Within DFT-r2SCAN, Yb4MgRh6Sb6 in Im-3m is found to have a formation energy of -0.87 eV per atom.